Simulation summary

Task: estimate the DFT-r2SCAN result for Ca2Sc4SiS5 in P2/m.
Answer: width of the hyperbolic energy window 0.42 eV, chroma 4, perceptual lightness L* 56, a* 2, CIE b* 3 and minimum plasma energy over polarizations 1.74 eV

Q: What does r2SCAN+rVV10 give for Cd3Se2S in Cc?
A: The mass per unit volume is 5.36 g cm⁻³, the formation energy with respect to competing phases is 3 meV atom⁻¹ and the cohesive energy (E_coh) is 2.82 eV per atom.

Task: estimate the r2SCAN+rVV10 result for Ag2Ti2VO6(PO4) in Pna2_1.
Answer: κ_L along the highest-κ direction at 300 K (r2SCAN, BTE) 0.97 W/m·K

Q: What does r2SCAN+rVV10 give for the (11-20) surface of La3TeI7 in P3m1?
A: The surface energy is 0.47 J/m2.

Task: estimate the DFT-HSE06 result for Na5CuSb2 in R-3m.
Answer: calculated E_g (direct) 1.38 eV

Task: estimate the r2SCAN+rVV10 result for Nb2MoSiTe6 in Pnma.
Answer: total magnetic moment per atom 0.00 Bohr magnetons per atom

Q: What does DFT-r2SCAN give for BaPd5Sb4 in I-4?
A: The E_form is -0.57 eV per atom.

Task: estimate the DFT-r2SCAN result for Ta9WRe3Ru2 in I4mm.
Answer: calculated band gap 0.00 eV

Q: What does DFT-HSE06 give for Tl2Ge2O5 in Pbcn?
A: The E_form is -1.37 eV per atom.

Task: estimate the DFT-r2SCAN result for LiYSnBi in P4/nmm (wavelength: 1550, thickness: 10).
Answer: CIE b* -3, chroma 3, solar-weighted absorptance of a planar surface 49 %, visible light transmittance of a film 10 nm thick 37 %, width of the hyperbolic energy window 0.00 eV and difference in reflectivity between polarization directions at a wavelength of 1550 nm 33 points

Task: estimate the DFT-r2SCAN result for the (0001) surface of Mg2GaAl3C4 in P-3m1.
Answer: ionization energy 3.96 eV

Task: estimate the DFT-r2SCAN result for CdZnGe2As4 in I-4.
Answer: κ_L along the highest-κ direction at 300 K (r2SCAN, BTE) 10.34 W/m·K